formula  case  method  remark  ΔEB(O 1s, initial state) with respect to the pristine-film O average [eV]  initial-state O 1s core-level binding energy shift relative to the same atom in the defect-free structure [eV]
amorphous InGaZnO4  O atom (bonded to 2 In, 1 Ga and 1 Zn; 2.01 Å from the defect) at interstitial H (charge +1; as a hydroxyl; nearest metals Zn at 2.2 Å, In at 2.5 Å, In at 2.6 Å, Ga at 2.6 Å and In at 2.7 Å)  r2SCAN  not checked against measurements; a learned potential made the glass; without the cell's charged background, about 0.2 eV higher per unit of positive charge; with the core hole its sign may differ  0.16  0.15